Computed values

Formula, Symmetry, Case, Functional, Remark, Result
CH3 on amidinate-precovered (1.3 iPr-amd nm⁻²) Si-terminated CoSi2(111), -, "1.49 nm² cell, iPr-amd: N,N'-diisopropylacetamidinate", rev-vdW-DF2, -, net Bader charge of the adsorbate -0.64 e; Δφ on adsorption -0.04 eV; highest unscaled harmonic adsorbate frequency ω_max 3055 cm^-1
"α-quartz SiO2(0001) slab carrying 9.7 geminal silanols per nm², onto which 5.6 HF per nm² were placed", -, "one impact of a neutral 25 eV Ar atom, incident along the normal, aimed at a point 0.1 Å from the highest Si atom, on a line that passes 0.63 Å from O 3.1 Å above the top and 0.63 Å from H 2.6 Å above the top, slab at 0 K", r²SCAN molecular dynamics, "the total energy wasn't well conserved; one trajectory, not a mean", kinetic energy of the retained atoms at the end of the 426 fs run 4.61 eV; final potential energy gain after 426 fs 8.71 eV; time-integrated power lost through damping to the surrounding solid at the end of the 426 fs trajectory 11.39 eV
amorphous In-Zn oxide (In:Zn = 1:5), -, "Zn atom (bonded to 4 O; 3.78 Å from the defect) at an O vacancy (charge 0; the missing O was bonded to 2 In and 2 Zn; nearest metals In at 1.7 Å, Zn at 1.9 Å, Zn at 2.1 Å, In at 2.9 Å and Zn at 3.2 Å)", LAK on r²SCAN geometries, such values missed their lab check; a learned potential made the glass; it may ionize in a larger cell, ⁶⁷Zn quadrupole coupling C_Q (eQV_zz/h) -14.0 MHz
Al2O3, R-3c, "cleavage through a sheet of Ca on Al sites in the (01-12) plane, corundum-type structure, 2.05 Ca per nm² or 1 per 2 primitive cells of the plane, neutral cell, cut between atomic planes 1.35 Å apart, with O outermost on both sides", r2SCAN, -, largest local moment μ_max for a cleavage gap opened by 0.25 Å without relaxation 0.41 Bohr magnetons; largest local moment μ_max for a cleavage gap opened by 0.4 Å without relaxation 0.40 Bohr magnetons; largest local moment μ_max for a cleavage gap opened by 0.45 Å without relaxation 0.39 Bohr magnetons; largest local moment μ_max for a cleavage gap opened by 0.65 Å without relaxation 0.38 Bohr magnetons; largest local moment μ_max for a cleavage gap opened by 0.9 Å without relaxation 0.36 Bohr magnetons; largest local moment μ_max for a cleavage gap opened by 1.4 Å without relaxation 0.33 Bohr magnetons